According to harmonic transition-state theory on optB88-vdW//rev-vdW-DF2, cyclo[CH(CH3)CH2CH2CH2CH2]* + * → cyclo[C(CH3)CH2CH2CH2CH2]* + H* over Ru(0001) (remark: the same calculation in rev-vdW-DF2 missed its lab check on barriers) has a log10 of the forward rate coefficient in s⁻¹ at 200 °C of 4.0, a log10 of the forward rate coefficient in s⁻¹ at 300 °C of 5.5, a log10 of the forward rate coefficient in s⁻¹ at 400 °C of 6.5, a common logarithm of the rate constant of the back reaction in s⁻¹ per site, at 300 °C and unit coverages of 6.6 and a log10 of the probability of reaction per surface impingement from the gas at 300 °C of -3.7.
At the harmonic transition-state theory on r2SCAN+rVV10//rev-vdW-DF2 level, dissociation of adsorbed AlHBr into AlH* and Br* on Al-terminated Al3Ti(110) (remark: the same calculation in rev-vdW-DF2 missed its lab check on barriers) shows a log10 of the forward rate coefficient in s⁻¹ at 200 °C of 9.9, a log10 of the forward rate coefficient in s⁻¹ at 300 °C of 10.4, a log10 of the forward rate coefficient in s⁻¹ at 400 °C of 10.8 and a common logarithm of the rate constant of the back reaction in s⁻¹ per site, at 300 °C and unit coverages of 12.2.
According to harmonic transition-state theory on rev-vdW-DF2, the dissociation of adsorbed MoO2(NH2)Cl into adsorbed MoO2(NH)Cl and H on Mo/N-terminated β-Mo2N(001) (remark: this method missed its lab check on barriers) has a log10 of the forward rate coefficient in s⁻¹ at 200 °C of -1.3, a log10 of the forward rate coefficient in s⁻¹ at 300 °C of 1.2 and a log10 of the forward rate coefficient in s⁻¹ at 400 °C of 3.0.
At the harmonic transition-state theory on r2SCAN+rVV10//rev-vdW-DF2 level, the reaction Co(iPr-amd)* → Co* + iPr-amd* on Al/Co-terminated CoAl(110) (iPr-amd: N,N'-diisopropylacetamidinate) (remark: the same calculation in rev-vdW-DF2 missed its lab check on barriers; the energy of spin polarization is rev-vdW-DF2's; the program warned about an electronic state; the slab's lower magnetic state isn't used) shows a log10 of the forward rate coefficient in s⁻¹ at 200 °C of 5.4, a log10 of the forward rate coefficient in s⁻¹ at 300 °C of 6.8, a log10 of the forward rate coefficient in s⁻¹ at 400 °C of 7.7 and a common logarithm of the rate constant of the back reaction in s⁻¹ per site, at 300 °C and unit coverages of 8.9.
At the harmonic transition-state theory on r2SCAN+rVV10//rev-vdW-DF2 level, CHCHO* → HCO* + CH* on Co(0001) (remark: the same calculation in rev-vdW-DF2 missed its lab check on barriers) shows a log10 of the forward rate coefficient in s⁻¹ at 200 °C of 2.2, a log10 of the forward rate coefficient in s⁻¹ at 300 °C of 4.1, a log10 of the forward rate coefficient in s⁻¹ at 400 °C of 5.4 and a common logarithm of the rate constant of the back reaction in s⁻¹ per site, at 300 °C and unit coverages of 10.8.
According to harmonic transition-state theory on r2SCAN+rVV10//rev-vdW-DF2, H atom transfer from adsorbed CH3CH to the Si-terminated C54-TiSi2(111) surface, leaving CH2CH* (remark: the same calculation in rev-vdW-DF2 missed its lab check on barriers) has a log10 of the forward rate coefficient in s⁻¹ at 200 °C of 7.5, a log10 of the forward rate coefficient in s⁻¹ at 300 °C of 8.5, a log10 of the forward rate coefficient in s⁻¹ at 400 °C of 9.1 and a common logarithm of the rate constant of the back reaction in s⁻¹ per site, at 300 °C and unit coverages of 7.5.
According to harmonic transition-state theory on RPBE//rev-vdW-DF2, the reaction OH* → H* + O* on Ni-terminated δ-Ni2Si(100) (axes b < a < c) has a log10 of the forward rate coefficient in s⁻¹ at 200 °C of 1.3, a log10 of the forward rate coefficient in s⁻¹ at 300 °C of 3.4, a log10 of the forward rate coefficient in s⁻¹ at 400 °C of 4.8 and a common logarithm of the rate constant of the back reaction in s⁻¹ per site, at 300 °C and unit coverages of 3.5.
According to harmonic transition-state theory on RPBE//rev-vdW-DF2, chain-C6(ad) → 2 CCC(ad) on iridium (111) (chain-C6: a chain of bare carbon atoms) has a log10 of the forward rate coefficient in s⁻¹ at 200 °C of -11.4, a log10 of the forward rate coefficient in s⁻¹ at 300 °C of -7.2, a log10 of the forward rate coefficient in s⁻¹ at 400 °C of -4.2 and a common logarithm of the rate constant of the back reaction in s⁻¹ per site, at 300 °C and unit coverages of 1.0.
At the harmonic transition-state theory on r2SCAN+rVV10//rev-vdW-DF2 level, the Sc(CH3NCH2)* → Sc* + CH3NCH2* step on aluminum/scandium-terminated Al3Sc(111) (remark: the same calculation in rev-vdW-DF2 missed its lab check on barriers; the saddle is mainly another motion than the bond's breaking) shows a log10 of the forward rate coefficient in s⁻¹ at 200 °C of 1.6, a log10 of the forward rate coefficient in s⁻¹ at 300 °C of 3.5, a log10 of the forward rate coefficient in s⁻¹ at 400 °C of 4.8 and a common logarithm of the rate constant of the back reaction in s⁻¹ per site, at 300 °C and unit coverages of 7.7.
According to harmonic transition-state theory on optB88-vdW//rev-vdW-DF2, HCHO_ads → HCO_ads + H_ads on aluminum-terminated theta-phase CuAl2(001) (remark: the same calculation in rev-vdW-DF2 missed its lab check on barriers) has a log10 of the forward rate coefficient in s⁻¹ at 200 °C of -1.2, a log10 of the forward rate coefficient in s⁻¹ at 300 °C of 1.5, a log10 of the forward rate coefficient in s⁻¹ at 400 °C of 3.3, a common logarithm of the rate constant of the back reaction in s⁻¹ per site, at 300 °C and unit coverages of 5.3 and a log10 of the probability of reaction per surface impingement from the gas at 300 °C of 0.0.
At the harmonic transition-state theory on optB88-vdW//rev-vdW-DF2 level, the bond-breaking step HCOOH* → CHOH* + oxygen adatom on rhodium (111) with a preadsorbed CO density of 9.9 nm⁻² (A = 1.01 nm²) (remark: the same calculation in rev-vdW-DF2 missed its lab check on clean surfaces' barriers; the barrier may be too high, as the path starts above the reactants' lowest state) shows a log10 of the forward rate coefficient in s⁻¹ at 200 °C of -9.3, a log10 of the forward rate coefficient in s⁻¹ at 300 °C of -5.7, a log10 of the forward rate coefficient in s⁻¹ at 400 °C of -3.1, a common logarithm of the rate constant of the back reaction in s⁻¹ per site, at 300 °C and unit coverages of 4.5 and a log10(reaction probability per collision from the gas) at 300 °C, site blocking by the layer ignored of -14.5.
At the harmonic transition-state theory on rev-vdW-DF2 level, the decomposition of surface-bound MoF3 to surface-bound MoF2 and fluorine adatom on Mo(110) (remark: this method missed its lab check on barriers) shows a log10 of the forward rate coefficient in s⁻¹ at 200 °C of 9.0, a log10 of the forward rate coefficient in s⁻¹ at 300 °C of 9.7, a log10 of the forward rate coefficient in s⁻¹ at 400 °C of 10.1 and a common logarithm of the rate constant of the back reaction in s⁻¹ per site, at 300 °C and unit coverages of 5.8.
At the harmonic transition-state theory on RPBE//rev-vdW-DF2 level, the reaction Ir(CH3C(O)CHC(CH2)O)(CO)2* → Ir(CO)2* + CH3C(O)CHC(CH2)O* on Si-terminated IrSi(011) (axes b < a < c) (remark: a bond is so stretched that an adsorbate may be little more than its pieces) shows a log10 of the forward rate coefficient in s⁻¹ at 200 °C of 7.7, a log10 of the forward rate coefficient in s⁻¹ at 300 °C of 8.5 and a log10 of the forward rate coefficient in s⁻¹ at 400 °C of 9.1.
At the harmonic transition-state theory on rev-vdW-DF2 level, the reaction CHC* → CH* + C* on N-terminated ε-TaN(10-11) (remark: this method missed its lab check on barriers) shows a log10 of the forward rate coefficient in s⁻¹ at 200 °C of -11.9, a log10 of the forward rate coefficient in s⁻¹ at 300 °C of -7.5, a log10 of the forward rate coefficient in s⁻¹ at 400 °C of -4.4 and a common logarithm of the rate constant of the back reaction in s⁻¹ per site, at 300 °C and unit coverages of -6.7.
According to harmonic transition-state theory on RPBE//rev-vdW-DF2, the reaction SiBrCl3* → SiBrCl2* + Cl* on Si-terminated TaSi2(10-12) (remark: the reactant is unbound in this method, so this means little) has a log10 of the forward rate coefficient in s⁻¹ at 200 °C of 4.5, a log10 of the forward rate coefficient in s⁻¹ at 300 °C of 5.9 and a log10 of the forward rate coefficient in s⁻¹ at 400 °C of 6.8.
At the harmonic transition-state theory on r2SCAN+rVV10//rev-vdW-DF2 level, the reaction Al(CH3CH(CH2)CH3)(dmap)* → Al(CH3CH(CH2)CH3)* + dmap* on Al/Ni-terminated NiAl(110) (dmap: 1-dimethylamino-2-propoxide) (remark: the same calculation in rev-vdW-DF2 missed its lab check on barriers; the saddle has no imaginary mode on a rigid slab; a much lower path may exist; DFT didn't follow the whole path) shows a log10 of the forward rate coefficient in s⁻¹ at 200 °C of -1.8, a log10 of the forward rate coefficient in s⁻¹ at 300 °C of 0.8, a log10 of the forward rate coefficient in s⁻¹ at 400 °C of 2.7 and a common logarithm of the rate constant of the back reaction in s⁻¹ per site, at 300 °C and unit coverages of 7.2.
According to harmonic transition-state theory on optB88-vdW//rev-vdW-DF2, the dissociation of adsorbed AlCl2I into adsorbed AlClI and Cl on the Al/Rh-terminated RhAl(110) surface (remark: the same calculation in rev-vdW-DF2 missed its lab check on barriers; a pose with a barely broken bond is lower; the saddle has no imaginary mode on a rigid slab) has a log10 of the forward rate coefficient in s⁻¹ at 200 °C of 11.9, a log10 of the forward rate coefficient in s⁻¹ at 300 °C of 12.0, a log10 of the forward rate coefficient in s⁻¹ at 400 °C of 12.1 and a common logarithm of the rate constant of the back reaction in s⁻¹ per site, at 300 °C and unit coverages of 12.6.
According to harmonic transition-state theory on rev-vdW-DF2, the elementary reaction *Al(Me-amd)(CH3)2 → *Al(Me-amd)(CH3) + *CH3 on IrAl(110) (Al/Ir termination) (Me-amd: N,N'-dimethylacetamidinate) (remark: this method missed its lab check on barriers; the barrier may be too low, as DFT didn't follow the whole path) has a log10 of the forward rate coefficient in s⁻¹ at 200 °C of 8.7, a log10 of the forward rate coefficient in s⁻¹ at 300 °C of 9.4, a log10 of the forward rate coefficient in s⁻¹ at 400 °C of 9.9, a common logarithm of the rate constant of the back reaction in s⁻¹ per site, at 300 °C and unit coverages of 3.4 and a log10 of the probability of reaction per surface impingement from the gas at 300 °C of 0.0.
At the harmonic transition-state theory on optB88-vdW//rev-vdW-DF2 level, the dissociation of adsorbed Ti(NH3)F2 into adsorbed Ti(NH3)F and F on the N/Ti-terminated TiN(100) surface (remark: the same calculation in rev-vdW-DF2 missed its lab check on barriers) shows a log10 of the forward rate coefficient in s⁻¹ at 200 °C of -1.7, a log10 of the forward rate coefficient in s⁻¹ at 300 °C of 0.8, a log10 of the forward rate coefficient in s⁻¹ at 400 °C of 2.6 and a common logarithm of the rate constant of the back reaction in s⁻¹ per site, at 300 °C and unit coverages of 12.2.
According to harmonic transition-state theory on rev-vdW-DF2, the C2H5* + O* → C2H4* + OH* step on the (111) surface of Cu (remark: this method missed its lab check on barriers) has a common logarithm of the rate constant of the forward reaction in s⁻¹ per site, at 200 °C and unit coverages of 7.7, a common logarithm of the rate constant of the forward reaction in s⁻¹ per site, at 300 °C and unit coverages of 8.6, a common logarithm of the rate constant of the forward reaction in s⁻¹ per site, at 400 °C and unit coverages of 9.3 and a common logarithm of the rate constant of the back reaction in s⁻¹ per site, at 300 °C and unit coverages of 4.1.
At the harmonic transition-state theory on optB88-vdW//rev-vdW-DF2 level, dissociation of adsorbed SiClN(CH3)2 into SiN(CH3)2* and Cl* on Si-terminated NbSi2(10-12) (remark: the same calculation in rev-vdW-DF2 missed its lab check on barriers) shows a log10 of the forward rate coefficient in s⁻¹ at 200 °C of 6.3, a log10 of the forward rate coefficient in s⁻¹ at 300 °C of 7.6, a log10 of the forward rate coefficient in s⁻¹ at 400 °C of 8.5 and a common logarithm of the rate constant of the back reaction in s⁻¹ per site, at 300 °C and unit coverages of 3.5.
At the harmonic transition-state theory on optB88-vdW//rev-vdW-DF2 level, the reaction CH3N* → CH3* + N* on Si-terminated ZrSi2(021) (axes c < a < b) (remark: the same calculation in rev-vdW-DF2 missed its lab check on barriers) shows a log10 of the forward rate coefficient in s⁻¹ at 200 °C of -7.8, a log10 of the forward rate coefficient in s⁻¹ at 300 °C of -4.0, a log10 of the forward rate coefficient in s⁻¹ at 400 °C of -1.4 and a common logarithm of the rate constant of the back reaction in s⁻¹ per site, at 300 °C and unit coverages of -10.1.
At the harmonic transition-state theory on rev-vdW-DF2 level, the reaction Ru(Me-amd)2* → Ru(Me-amd)* + Me-amd* on Al-terminated RuAl(100) (Me-amd: N,N'-dimethylacetamidinate) (remark: this method missed its lab check on barriers; the saddle has no imaginary mode on a rigid slab; the saddle is mainly another motion than the bond's breaking) shows a log10 of the forward rate coefficient in s⁻¹ at 200 °C of 0.6, a log10 of the forward rate coefficient in s⁻¹ at 300 °C of 3.2, a log10 of the forward rate coefficient in s⁻¹ at 400 °C of 4.9 and a common logarithm of the rate constant of the back reaction in s⁻¹ per site, at 300 °C and unit coverages of 1.4.
According to harmonic transition-state theory on optB88-vdW//rev-vdW-DF2, the reaction SiClI* → SiCl* + I* on Si-terminated CoSi2(111) (remark: the same calculation in rev-vdW-DF2 missed its lab check on barriers; the saddle has no imaginary mode on a rigid slab) has a log10 of the forward rate coefficient in s⁻¹ at 200 °C of 9.6, a log10 of the forward rate coefficient in s⁻¹ at 300 °C of 10.2, a log10 of the forward rate coefficient in s⁻¹ at 400 °C of 10.6 and a common logarithm of the rate constant of the back reaction in s⁻¹ per site, at 300 °C and unit coverages of 8.3.
At the harmonic transition-state theory on RPBE//rev-vdW-DF2 level, C2* → 2 C* on the Ni/Si-terminated NiSi(111) surface shows a log10 of the forward rate coefficient in s⁻¹ at 200 °C of -7.5, a log10 of the forward rate coefficient in s⁻¹ at 300 °C of -3.8 and a log10 of the forward rate coefficient in s⁻¹ at 400 °C of -1.3.
According to harmonic transition-state theory on r2SCAN+rVV10//rev-vdW-DF2, the elementary step cyclo[CH(SiI3)CHCHCHCH]_ads → cyclo[CH(SiI2)CHCHCHCH]_ads + I_ads at the Si-terminated Mo3Si(110) surface (remark: the same calculation in rev-vdW-DF2 missed its lab check on barriers) has a log10 of the forward rate coefficient in s⁻¹ at 200 °C of 8.4, a log10 of the forward rate coefficient in s⁻¹ at 300 °C of 9.2, a log10 of the forward rate coefficient in s⁻¹ at 400 °C of 9.7, a common logarithm of the rate constant of the back reaction in s⁻¹ per site, at 300 °C and unit coverages of 1.1 and a log10 of the probability of reaction per surface impingement from the gas at 300 °C of 0.0.
According to harmonic transition-state theory on r2SCAN+rVV10//rev-vdW-DF2, the reaction chain-C6* → CCCCC* + C* on Si-terminated tetragonal MoSi2(112) (chain-C6: a chain of bare carbon atoms) (remark: the same calculation in rev-vdW-DF2 missed its lab check on barriers; the surface itself rearranges; only an estimate, as no saddle converged) has a log10 of the forward rate coefficient in s⁻¹ at 200 °C of -7.6, a log10 of the forward rate coefficient in s⁻¹ at 300 °C of -3.9, a log10 of the forward rate coefficient in s⁻¹ at 400 °C of -1.3 and a common logarithm of the rate constant of the back reaction in s⁻¹ per site, at 300 °C and unit coverages of 3.4.
According to harmonic transition-state theory on optB88-vdW//rev-vdW-DF2, the CHNH* → HCN* + H* step on the Si-terminated PtSi(011) slab (axes b < a < c) (remark: the same calculation in rev-vdW-DF2 missed its lab check on barriers) has a log10 of the forward rate coefficient in s⁻¹ at 200 °C of 1.6, a log10 of the forward rate coefficient in s⁻¹ at 300 °C of 3.8, a log10 of the forward rate coefficient in s⁻¹ at 400 °C of 5.4 and a common logarithm of the rate constant of the back reaction in s⁻¹ per site, at 300 °C and unit coverages of 1.7.
At the harmonic transition-state theory on optB88-vdW//rev-vdW-DF2 level, the reaction SiCl3CH3* → CH3* + SiCl3* on Si-terminated TiSi(210) (axes b < c < a) (remark: the same calculation in rev-vdW-DF2 missed its lab check on barriers; a lower path, on which other bonds change too, may exist) shows a log10 of the forward rate coefficient in s⁻¹ at 200 °C of -8.9, a log10 of the forward rate coefficient in s⁻¹ at 300 °C of -5.2, a log10 of the forward rate coefficient in s⁻¹ at 400 °C of -2.6, a common logarithm of the rate constant of the back reaction in s⁻¹ per site, at 300 °C and unit coverages of -8.7 and a log10 of the probability of reaction per surface impingement from the gas at 300 °C of -15.6.
At the harmonic transition-state theory on RPBE//rev-vdW-DF2 level, SiH3CH3* → SiH2CH3* + H* on Ru/Si-terminated RuSi(110) with the CsCl structure (remark: it probably has a faster way to split) shows a log10 of the forward rate coefficient in s⁻¹ at 200 °C of 9.5, a log10 of the forward rate coefficient in s⁻¹ at 300 °C of 10.2, a log10 of the forward rate coefficient in s⁻¹ at 400 °C of 10.7, a common logarithm of the rate constant of the back reaction in s⁻¹ per site, at 300 °C and unit coverages of 10.1 and a log10 of the probability of reaction per surface impingement from the gas at 300 °C of 0.0.